{"compound": "PbSi3", "space_group": "No. 59", "method": "PBEsol", "density of states within about 0.2 eV of the Fermi level [states/eV per atom]": 0.056}
{"compound": "HfCo2NiGe2", "space_group": "P-4m2", "method": "MS1", "density of states within about 0.2 eV of the Fermi level [states/eV per atom]": 1.020}
{"compound": "B2 CuZr", "method": "r2SCAN", "density of states within about 0.2 eV of the Fermi level [states/eV per atom]": 1.406, "mean Fermi velocity [10⁵ m/s]": 2.828}
{"compound": "CaIrPb2", "space_group": "Cmcm", "system": "+1% biaxial strain in the (001) plane", "method": "PBEsol", "density of states within about 0.2 eV of the Fermi level [states/eV per atom]": 0.505, "energy relative to the unstrained cell [meV/atom]": 1.014, "mean in-plane stress, positive in tension [GPa]": 0.719}
{"compound": "CuAg6", "space_group": "R-3m", "system": "at 10 GPa", "method": "LDA", "density of states within about 0.2 eV of the Fermi level [states/eV per atom]": 0.273}
{"compound": "Hf3TiFe4", "space_group": "No. 123", "method": "r2SCAN", "density of states within about 0.2 eV of the Fermi level [states/eV per atom]": 0.216, "shear modulus (Hill average) [GPa]": 104.6, "Young's modulus (Hill average) [GPa]": 264.2, "elastic constant C11 [GPa]": 378.1, "elastic constant C12 [GPa]": 85.51, "elastic constant C13 [GPa]": 91.03}
{"compound": "MgYAu2", "space_group": "No. 194", "method": "PBEsol", "density of states within about 0.2 eV of the Fermi level [states/eV per atom]": 0.619}
{"compound": "TiCo5Al4", "space_group": "P4/mmm", "system": "+3% uniaxial strain along [110], other dimensions held", "method": "PBEsol", "density of states within about 0.2 eV of the Fermi level [states/eV per atom]": 0.517, "spin polarisation near the Fermi level [%]": 9.74, "largest spin moment on one atom [μB]": 0.304, "energy relative to the unstrained cell [meV/atom]": 10.22, "uniaxial stress, positive in tension [GPa]": 9.742}